At the r²SCAN+D3(BJ) level, Y on the Ti site (Y_Ti) in Ge1 Se6 Ti1 (space group P-1, #2) (substitution level 1/4) shows a net μ_spin per cell of 0.995 Bohr magnetons and a highest spin magnetic moment among all atomic sites of 0.158 Bohr magnetons. At the LDA level, TbPo (space group Fm-3m) shows a total magnetic moment per atom of 3.27 μ_B/atom. According to r²SCAN+D4, a neutral Ga-on-As antisite defect (Ga_As) (next to 1 Al and 3 Ga) in Al4 As3 Ga2 Sb3 (space group P3m1, #156) (cell size N_atoms = 48) (remark: doubtful: the moment doesn't fit the electron count, so bands are partly filled on this k-mesh) has a net μ_spin per cell of 1.6 Bohr magnetons and a highest spin magnetic moment among all atomic sites of 0.258 Bohr magnetons. According to GGA-PBEsol, Sn1 Te5(100) (space group P2/m, #10) (11.0-Å-thick slab) has an E_surf of 0.34 J m⁻².